Simulation summary

formula & space group & system & theory & remark & result \\
\hline
Ca4As2S & I-42d, No. 122 & (1 0 0)-oriented surface, outermost layer half a layer of Ca, subsurface As, from the bulk band edges & DFT-HSE06 & - & electron affinity χ 1.54 eV \\
Sr11In3Al4 & Fm-3m, No. 225 & Al_In–In_Al double antisite, charge: 0 & DFT-r2SCAN & - & total energy change on exchanging the positions of two nearby atoms 0.43 eV \\
CaC2-type YC2 & - & dilute solid solution of gallium & DFT-r2SCAN & it replaces C; with a chemical potential of 0.0 eV for the replaced atom & solution energy relative to the elemental solute 2.29 eV \\
Eu2In & Pnma, No. 62 & (0 0 1)-oriented surface, outermost layer Eu, subsurface In & DFT-r2SCAN & - & workfunction 2.45 eV \\
Na2Sb4O7 & C2/c & N on O's site, site 8f at 0.21 0.32 0.04 & r²SCAN with HSE06 band edges & further charges may be stable & unpaired electron count at charge +2 1; unpaired electron count at charge +1 0.00; unpaired electron count at charge 0 1; unpaired electron count at charge -1 0.00 \\
La2Cu2In & P4/mbm, No. 127 & (1 0 0)-oriented surface, outermost layer La, subsurface Cu & DFT-r2SCAN & - & isotropic part of the surface stress tensor (positive for tension) 0.7 N/m \\
MgxTb1−xS (x = 0.733) & Fm-3m, No. 225 & substitutionally disordered alloy & DFT-r2SCAN & - & mixing enthalpy 91.5 meV/atom; symmetric Margules parameter W 0.936 eV per shared site; density ρ 4.07 g/cc; V/V_Vegard − 1 1.6 % \\
β1-Cu3Al & Fm-3m, No. 225 & neutral Cu vacancy defect, 8c position, (x, y, z) = (0.25, 0.25, 0.25), copper-rich environment & DFT-r2SCAN & - & formation energy before relaxation 0.94 eV; change in total magnetic moment 0.0 Bohr magnetons \\
Ti4MoC4 & I4/m, No. 87 & (1 0 1)-oriented surface, outermost layer Ti, subsurface C and Ti & DFT-r2SCAN & - & outward relaxation of surface Ti atoms relative to the slab center -0.16 Å \\
MgS & R3m, No. 160 & S vacancy defect, position 3a, x/a = 0, y/b = 0, z/c = 0.31 & r²SCAN with HSE06 band edges & - & trap level E_t − E_v (2+/+) 2.42 eV; trap depth E_c − E_t (2+/+) 2.12 eV; trap level E_t − E_v (+/0) 2.46 eV; donor ionization energy (+/0) 2.07 eV; acceptor ionization energy (0/−) 4.48 eV; trap depth E_c − E_t (0/−) 0.05 eV \\
CoPd3Cu2 & P4/mmm & (001) surface, ending in Cu over Pd and Co & DFT-r2SCAN & - & workfunction 4.43 eV \\
zinc-blende InP & F-43m, No. 216 & neutral In vacancy defect, In-rich chemical potentials & r²SCAN+rVV10 & - & formation energy before relaxation 5.08 eV \\
Ta2CrB2 & P4/mbm & (100) surface, ending in Cr over B & DFT-r2SCAN & - & workfunction 3.80 eV \\
h-MnInO3 & P63cm, No. 185 & (11-20)-oriented surface, outermost layer Mn3O5, subsurface O, from the bulk band edges & r²SCAN+U & - & valence band maximum below the vacuum level 5.53 eV \\
C7H9BrCuN & C2/c & (111) surface, ending in H (out of CH2) over half a plane of H, HBr (out of H2Br), half a plane of C2H2, H (out of H2Br), half a plane of H, CH, 2 H, CH (out of CH2), C, 2 C, CuC, 3 H, C, N and CuCH2Br, from the bulk band edges & r²SCAN+rVV10 & - & electron affinity χ 2.59 eV \\
Ba2CaReO6 & P-1, No. 2 & (1 1 1)-oriented surface, outermost layer half a layer of Ca, subsurface Ba & DFT-r2SCAN & - & local magnetic moment of the topmost Re atoms 0.35 Bohr magnetons \\